H2 adsorbed on Ir(211) precovered with 2.2 (MeCp) per nm², 1.82 nm² cell by rev-vdW-DF2 (remark: it may split as it lands) → internal H-H bond length of the adsorbate 0.76 Å